First-principles data

At the r2SCAN+rVV10 level, BeLiBO$_3$(001) surface (space group P-1) shows a CBM depth below vacuum (semi-local functional) of -0.18 eV and a semilocal ionisation potential IP = E$_{vac}$ − E$_V$ of 6.81 eV.

At the DFT (r2SCAN) level, Bi$_2$ZnY$_6$ (space group P-62m) shows a largest atomic magnetic moment of 0.51 μB, a saturation magnetization of 0.27 T, a spin polarization ratio at the Fermi energy (absolute value) of 49 % and an E(lowest non-FM order) − E(FM) of 26 meV per magnetic atom.

At the DFT (r2SCAN) level, WTaRbO$_6$ (space group Imma) shows an optical dielectric constant calculated with r2SCAN of 4.68.

According to hybrid DFT (HSE06), Mg$_2$Ge$_3$O$_8$ (space group C2/m) has a computed bandgap energy of 5.32 eV.